DFT results

* monoclinic (P21/c) HfO2 with Y on 12.5% of the cation sites and compensating vacancies on 3.12% of the O sites, with the dopants filling adjacent cation planes in turn, normal to the polar phase's a axis, stress-free, Hf28Y4O62 cell: DFT-HSE06 (remark: not checked against measurements) theoretical electronic band gap (counting any defect levels) 5.3 eV
* anatase TiO2 with 2 Ga for Ti and 1 W for Ti in 16 formula units, lowest arrangement found, stress-free, space group P-4m2: HSE06 on r²SCAN+rVV10 geometries (remark: not checked against measurements) theoretical electronic band gap 3.8 eV
* vacancy-compensated Ba-doped ZrO2 in the antipolar Pbca structure, 3.12% Ba on cation sites, 1.56% V_O on O sites, clamped to the polar phase's (111) plane at -1% biaxial strain, in its own lowest orientation, one quasi-random Zr31BaO63 cell: HSE06 on r²SCAN+rVV10 geometries (remark: not checked against measurements) theoretical electronic band gap (counting any defect levels) 5.3 eV
* (La, Al) co-substituted perovskite SrTiO3 (2 La on Sr sites and 2 Al on Ti sites per 8 formula units), one quasi-random cell, stress-free, space group Amm2: HSE06 on r²SCAN+rVV10 geometries (remark: not checked against measurements) theoretical electronic band gap 3.4 eV
* wurtzite ZnO with Mg on 66.7% of the cation sites, stress-free, one quasi-random Mg32Zn16O48 cell, uniform polarization reversal through the layered hexagonal structure: HSE06 on r²SCAN+rVV10 geometries theoretical electronic band gap (at the transition state) 4.1 eV
* wurtzite GaN co-doped with Mg (4.17% of cation sites) and Hf (4.17% of cation sites), stress-free, one quasi-random Ga44Mg2Hf2N48 cell, lowest unconstrained path found for polarization reversal in 48 formula units: HSE06 on r²SCAN+rVV10 geometries theoretical electronic band gap (at the transition state) 3.0 eV
* wurtzite GaN co-doped with Zn (16.7% of cation sites) and Nb (8.33% of cation sites), stress-free, one quasi-random Ga36Zn8Nb4N48 cell, uniform polarization reversal through the layered hexagonal structure: HSE06 on r²SCAN+rVV10 geometries theoretical electronic band gap (at the transition state) 1.9 eV
* a 5-layer stack of MoS2 in AbA BcB AbA CaC AcA stacking, sites lettered from the bottom, anions in capitals: r²SCAN+rVV10 (remark: not checked against measurements) theoretical electronic band gap 1.1 eV
* polar orthorhombic (Pca21) Hf0.5Zr0.5O2 with Ge on 6.25% of the cation sites, (001) film at +2% biaxial strain, one quasi-random Hf15Zr15Ge2O64 cell: DFT-PBEsol (remark: not checked against measurements) theoretical electronic band gap (counting any defect levels) 3.8 eV
* monoclinic (P21/c) HfO2 with In on 6.25% of the cation sites and compensating vacancies on 1.56% of the O sites, stress-free, one quasi-random Hf30In2O63 cell: DFT-HSE06 (remark: not checked against measurements) theoretical electronic band gap (counting any defect levels) 5.0 eV
* a 5-layer stack of WS2 in AbA CaC AbA BaB AcA stacking, sites lettered from the bottom, anions in capitals: rev-vdW-DF2 (remark: not checked against measurements) theoretical electronic band gap 1.1 eV
* polar orthorhombic (Pca21) Hf0.5Zr0.5O2 with Lu on 18.8% of the cation sites and compensating vacancies on 4.69% of the O sites, stress-free, one quasi-random Hf13Zr13Lu6O61 cell: DFT-HSE06 (remark: not checked against measurements; the polar phase is strongly distorted) theoretical electronic band gap (counting any defect levels) 5.0 eV